According to r²SCAN, PtNiTa [No. 38] (1 + 1 superlattice) has an enthalpy of formation of -0.5 eV per atom.